rev-vdW-DF2 predicts that the band of the bend of CH bonded to two C and Ru (mixed with the C-C stretch of CH bonded to two C and Ru; the 2nd highest in wavenumber of 4 such; 2 modes per cell) at the reacting site after the step O-H* + Ru(EtCp)(dmpd) → O-Ru(EtCp)* + Hdmpd (dmpd = 2,4-dimethylpentadienyl) on hydroxylated monoclinic HfO2(-111), with 2.3 terminal OH and 2.3 bridging OH per nm² (1.3 nm² cell) (remark: such values missed their lab check in r2SCAN+rVV10; the product may have lower forms) has a harmonic wavenumber (intensity-weighted mean) of 1192 cm-1.
RPBE//r2SCAN+rVV10 predicts that the etch step Br2(g) → Br (on 1 In and 1 Zn) + Br (on 1 O) (Br2 breaking its Br-Br bond) on bare amorphous InGaZnO4 (1.16 nm² cell) (remark: not checked against measurements; one patch of a glass that a learned potential made) has an adsorption energy before reaction (negative if bound) of -0.52 eV.
r2SCAN+rVV10 gives the etch reaction CuCl(s) + HNMe2(g) → Cu(NMe2)(g) + HCl(g) of bulk solid phase of CuCl in F-43m an overall reaction energy per atom removed of 4.07 eV.
DFT (PBEsol) gives the silicon interstitial in zinc-blende AlAs in F-43m (lowest-energy structure on the migration pathway) (remark: not checked against measurements) an isotropic principal value of the elastic dipole (positive if it expands the crystal) (charge +2, Fermi level at the valence band top) of 5.3 eV.
r2SCAN-D4/SMD//B3LYP-D4 gives acid hydrolysis by H3O⁺ of the Si–H bond of the silicon model cluster Si(SiH3)2(OH)–H in water (reactants plus 3 explicit H2O, etchant conc. 1 M, direct non-adduct route) (remark: this method missed its lab check; the change with temperature is unreliable; probably too high, as the hydronium must stay beside the bond) a log10 of the Eyring rate per bond in s⁻¹ (80 °C, 1 mol/L of etchant) of -3.2 and a log10 of the Eyring rate per bond in s⁻¹ (160 °C, 1 mol/L of etchant) of -1.9.
r2SCAN+rVV10 predicts that the reaction Ga(C2H5)3(g) → Ga(C2H5)2* + C2H5* (dissociative adsorption; Ga(C2H5)2 goes to the In adatom and C2H5 to the In rest atom) at an adatom and the nearest rest atom (bare In and bare In) on clean In-adatom InN(0001)-(2×2) surface (1.30 nm² slab cell) has a length of the new Ga-In bond in the product of 2.77 Å and a length of the new C-In bond in the product of 2.22 Å.
RPBE//rev-vdW-DF2 predicts that the step in which adsorbed cyclo[CH2CH2CH2CH2CH2CH2CH2CH2] gives up H to the Al/Cu-terminated η2-CuAl(001) surface (axes b < c < a), leaving cyclo[CH2CH2CH2CH2CH2CH2CH2CH]* has an energy of the transition state relative to the gas-phase reactant of 1.89 eV.
r2SCAN+rVV10 gives a free-standing (100) slab of antipolar orthorhombic (Pbca) Hf0.5Zr0.5O2 with 6 cation layers (Miller indices referred to a 10.0 × 5.2 × 5.1 Å cell, alternating Hf and Zr planes, 3 H2O adsorbed per 27 Å² cell on each surface) (remark: not checked against measurements) an effective coordination number in cation layer 1 (counted from the surface, mean of both faces) of 6.8, an effective coordination number in cation layer 2 (counted from the surface, mean of both faces) of 6.8 and an effective coordination number in cation layer 3 (counted from the surface, mean of both faces) of 6.9.
harmonic transition-state theory on rev-vdW-DF2 predicts that the HCOOH* → COOH* + H* step on an Ru(0001) slab with 1.3 chd per nm² already adsorbed (1.59 nm² cell, chd: 1,3-cyclohexadiene) (remark: this method missed its lab check on clean surfaces' barriers; the search may have missed a lower arrangement of the layer; any barrier to entering the layer is left out) has a log10 of the reaction probability per collision from the gas (300 °C, if the layer doesn't block it) of 0.0.
hybrid DFT (HSE06) predicts that zinc-site lanthanum in ordered Mg0.125Zn0.875Se in F-43m (ordered alloy, 4b site with 4 Se nearest neighbors at an average distance of 2.47 Å, chemical potentials set to those of the pure elements) (remark: a hybrid suits this metal reservoir poorly; not checked against measurements) has a formation energy with Fermi level in mid gap of -1.69 eV, a most stable charge with Fermi level in mid gap of 1 e and a formation energy with Fermi level at valence band top (charge +1) of -2.94 eV.
DFT (r2SCAN) predicts that BP in F-43m (in tension along [110], other stresses relaxed) has a transverse strain (along [001], at 1% tensile strain) of -0.2 %, a transverse strain (along [001], at 2.5% tensile strain) of -0.5 %, a transverse strain (along [001], at 5% tensile strain) of -1.0 %, a transverse strain (along [001], at 7.5% tensile strain) of -1.5 %, a transverse strain (along [001], at 10% tensile strain) of -2.1 % and a transverse strain (along [001], at 12.5% tensile strain) of -2.6 %.
r2SCAN+rVV10 gives a gain peak (mostly the N-C stretch of CH2 bonded to C and N) in the infrared difference spectrum (after less before, reacting groups only, field normal to the surface, 20 cm-1 line width) of the step N-H* + Hf(NEtMe)4 → N-Hf(NEtMe)3* + HNEtMe on Si(100)-(2×1):H,NH2 (one of each per dimer, NH2 at the same end of every dimer in a row) (lateral cell size 1.2 nm²) (remark: the product may have lower forms) a harmonic wavenumber of 1167 cm-1.
PBEsol on HSE06 geometries gives a vacancy of O next to a vacancy of O in θ-Al2O3 in C2/m (charge +1, spin 1/2, on the O site with 3 Al at a mean 1.83 Å and the O site with 3 Al at a mean 1.79 Å, about C1 symmetry, nucleus: O with 4 Al at 1.84 to 1.99 Å, 4.19 Å from the atom with the most spin) (remark: this charge is never the stable one) an isotropic ¹⁷O hyperfine coupling a of -29.3 MHz, an axial ¹⁷O hyperfine coupling b (A∥ = a + 2b) of -3.45 MHz, a quadrupole coupling eQVzz/h of ¹⁷O of -1.68 MHz and a net spin on the atom (in its Voronoi cell) of 0.030 electrons.
r2SCAN+rVV10 predicts that a C atom (bonded to 3 H and C; 6.6 Å above the adsorbate-free surface's top heavy atom) of intact adsorbed Si(OEt)4 on bare Cu(111) (coverage 0.67 per nm²) has a bond length C-H of 1.09 Å and a bond length C-C of 1.51 Å.
r2SCAN+rVV10 gives AlEt3 adsorbed on hydroxylated wurtzite ZnO(0001), with 5.6 bridging OH per nm² (undissociated, 0.92 molecules/nm²) (remark: the slab has an unscreened polarization field; at best metastable, as a reacted form is lower in r2SCAN+rVV10; a bond of the surface opens) a shortest bond from adsorbate Al to surface O of 1.82 Å, a largest change in Al-C bond length on adsorption of 0.066 Å and a largest change in C-H bond length on adsorption of 0.016 Å.
PBEsol ΔSCF on r2SCAN+rVV10 geometries predicts that a Si atom (in Cl5Si2; bonded to 3 Cl and Si, and to O of the surface) of the adsorbed product of the step O-H* + Si2Cl6 → O-Si(SiCl3)Cl2* + HCl (SiCl3 = trichlorosilyl) on hydroxylated hexagonal La2O3(0001), with 10.0 OH per nm² (coverage 0.83 per nm²) (remark: not checked against measurements; one of several forms of this termination; the surface is metastable, as it has a lower form; the product may have lower forms; a little less sure, as it converged slowly) has a core-level Si 2p3/2 binding-energy shift (relative to Si bonded to 3 Cl and Si in gaseous Si2Cl6) of -3.11 eV.
optB86b-vdW gives a 6-layer stack of WS2 in AbA BcB AbA CaC AbA BcB stacking (sites lettered from the bottom, anions in capitals) (remark: not checked against measurements) a mean electrostatic potential at layer 2's atoms minus layer 1's (from the bottom) of -48.8 mV, a mean electrostatic potential at layer 3's atoms minus layer 2's (from the bottom) of 56.9 mV, a mean electrostatic potential at layer 4's atoms minus layer 3's (from the bottom) of 57.3 mV, a mean electrostatic potential at layer 5's atoms minus layer 4's (from the bottom) of -57.4 mV and a mean electrostatic potential at layer 6's atoms minus layer 5's (from the bottom) of -64.4 mV.
B3LYP-D4/C-PCM gives the intermediate in the aqueous cleavage of the Si-O bond of Si(OSiH3)2(NH2)-OSiH3 (a cluster model of silicon oxynitride) by H3PO4 (3 further explicit waters, etchant at 1 mol/L, associative path; at this point: adduct) a Si-O distance (bond to the leaving group) of 1.650 Å.
harmonic transition-state theory on optB88-vdW//rev-vdW-DF2 gives the reaction CH2C(O)CHC(O)O* + O* → CHC(O)CHC(O)O* + OH* on Pt(111) (remark: the same calculation in rev-vdW-DF2 missed its lab check on barriers) a log10 of the forward rate constant in s⁻¹ (200 °C, per site at unit coverages) of -2.7, a log10 of the forward rate constant in s⁻¹ (300 °C, per site at unit coverages) of 0.0, a log10 of the forward rate constant in s⁻¹ (400 °C, per site at unit coverages) of 2.0 and a log10 of the backward rate constant in s⁻¹ (300 °C, per site at unit coverages) of 3.0.
r2SCAN-D4//ωB97X-D3(BJ) gives the gas-phase protolysis Zn(C2H5)(NH2) + NH3 → Zn(NH2)2 + C2H6 a reaction enthalpy at 298 K of -42.3 kJ/mol.
HSE06+D3(BJ) gives a regular Sn-Al bond near the interface of amorphous Al2O3 on SnO(001) (0.7 Å into the SnO from interface 1, at a site bonded to 1 Al + 4 O, Fermi level at the VBM of SnO) (remark: one site in one model; not checked against measurements) a formation energy from the neutral site as built (charge 0) of 0.00 eV.
DFT (r2SCAN) gives an O atom (bonded to 3 Ga; 3.99 Å from the defect) at an O vacancy (charge 0; the missing O was bonded to 3 Ga; nearest metals Ga at 1.4 Å, Ga at 1.7 Å, Ga at 2.3 Å, Ga at 3.0 Å and Ga at 3.6 Å) in amorphous Ga2O3 (remark: not checked against measurements; a learned potential made the glass; with the core hole its sign may differ) an initial-state O 1s binding-energy shift (relative to its element's mean in the defect-free film) of -0.24 eV and an initial-state O 1s binding-energy shift (relative to the same atom without the defect) of -0.08 eV.
optB88-vdW//rev-vdW-DF2 predicts that RhCl(CO)2(ads) on (Al,Rh)-terminated RhAl(110) with preadsorbed Al (15.8 nm⁻²) (simulation cell of 1.01 nm² in the surface plane) (remark: the same calculation in rev-vdW-DF2 missed its lab check on clean surfaces; the surface itself rearranges; a bond is so stretched that an adsorbate may be little more than its pieces; an adsorbed state may be short-lived; it may split as it lands) has an adsorption energy (negative if bound) of -3.86 eV.
r2SCAN-D4//ωB97X-D3(BJ) predicts that gaseous AlMe2(NC4H8) (name: dimethyl(pyrrolidino)aluminium) (remark: this method's mean absolute error is over its lab check's limit) has a vertical ionization energy of 7.84 eV.
DFT (r2SCAN) predicts that an In atom (bonded to 5 O; 3.71 Å from the defect) at an O vacancy holding one H (charge -1; as H on metal; the missing O was bonded to 2 In and 2 Zn; nearest metals Zn at 2.1 Å, Zn at 2.2 Å, In at 2.5 Å, In at 2.5 Å and In at 3.2 Å) in a-In-Zn-O (cation ratio In:Zn = 2:1) (remark: such values missed their lab check, which had only other elements; a learned potential made the glass; the structure isn't a minimum in HSE06; it may ionize in a larger cell; metals trap two of the electrons, and in HSE06 such forms are almost never as stable as charge +1; includes a lasting rearrangement of the glass) has a quadrupole coupling C_Q of ¹¹⁵In of 151 MHz and a field-gradient asymmetry η of 0.69.
ωB97M-V/SMD//B3LYP-D4 gives oxidation of the Si-H bond of SiH(GeH3)2-H (SiGe cluster model) by H2O2(aq) with NH3(aq) (nonconcerted oxidation, 3 additional explicit H₂O, 1 M preformed etchant complex) (remark: this method missed its lab check) a gas-phase electronic part of the Gibbs energy barrier at 25 °C of 79.6 kJ/mol, a continuum solvation part of the Gibbs energy barrier at 25 °C of -20.1 kJ/mol, a zero-point part of the Gibbs energy barrier at 25 °C of 4.2 kJ/mol, a thermal enthalpy part of the Gibbs energy barrier at 25 °C of 0.0 kJ/mol and an entropic (-TΔS) part of the Gibbs energy barrier at 25 °C of 54.4 kJ/mol.
PBEsol on r2SCAN geometries gives dissolved Be in Mo3Si in Pm-3n (chemical potentials bounded by the elemental phases or spontaneous vacancy formation, competing compounds not considered) (remark: not checked against measurements) an equilibrium activation energy of diffusion as an interstitial, from its most stable site (Mo-rich) of 5.00 eV and an equilibrium activation energy of diffusion as an interstitial, from its most stable site (Si-rich) of 3.62 eV.
DFT (r2SCAN) gives interstitial Si at the Si core of the 90° Shockley partial in SiC in F-43m (Burgers vector 1/6⟨112⟩, line along ⟨110⟩, glide plane (111), core structure: glide set, with the double-period reconstruction, one defect per 12.3 Å of line) (remark: an electronic state is unsure) a distance of its best site from the core's centre (charge +2) of 0.8 Å and an excess Voronoi volume of its best site in the clean core (charge +2) of 5.1 %.
HSE06 ΔSCF on r2SCAN+rVV10 geometries gives a C atom (bonded to H, 2 C and Ru; one of 7 alike) of intact adsorbed Ru(EtCp)2 on clean (-111) face of ZrO2 in the monoclinic phase (surface concentration Γ = 0.75 nm⁻²) (remark: not checked against measurements) a core-level C 1s binding-energy shift (relative to C bonded to H, 2 C and Ru in gaseous Ru(EtCp)2, a mean over 7 such atoms) of 0.18 eV.
r2SCAN ΔSCF predicts that Ti on Si's site next to a vacancy of N in β-Si3N4 in P63/m (charge +3, on the N site with 3 Si at 1.73 Å, atom: Si with 3 N at 1.66 Å, 2.4 Å from the defect) (remark: such values missed their lab check; the frozen core may make Si's shifts 10 to 20% too large) has a core-level Si 2p binding-energy shift (relative to the perfect crystal) of 2.06 eV, an initial-state part of the Si 2p shift (relative to the perfect crystal) of 2.16 eV and a final-state (screening) part of the Si 2p shift (relative to the perfect crystal) of -0.10 eV.
r2SCAN+rVV10//rev-vdW-DF2 predicts that the reaction Hf(CH3O)(MeCp)2(CH3)(g) + 2 SiH4(g) → HfSi2(s) + cyclo[C(CH2)CHCHCHCH](g) + 7/2 C2H2(g) + CO(g) + 15/2 H2(g) (remark: this method missed its lab check, putting depositions too far uphill) has an electronic reaction energy of 14.18 eV, a reaction free energy with each gas at 1 bar (200 °C) of 6.46 eV, a reaction free energy with each gas at 1 bar (300 °C) of 5.11 eV and a reaction free energy with each gas at 1 bar (400 °C) of 3.75 eV.
HSE06 on r2SCAN geometries gives a Ga atom (bonded to 4 O; to 5 O without the defect; 2.30 Å from the defect) at an O vacancy (charge 0; the missing O was bonded to 3 Ga; nearest metals Ga at 1.5 Å, Ga at 1.6 Å, Ga at 2.3 Å, In at 3.5 Å and Ga at 3.7 Å) in a-In-Ga-O (cation ratio In:Ga = 1:5) (remark: such values missed their lab check; a learned potential made the glass) a quadrupole coupling C_Q of ⁷¹Ga of 24.5 MHz.